Calculated properties

* GaSiGe2 (P-1): LDA ΔE relative to the P2 configuration -8.382 meV/atom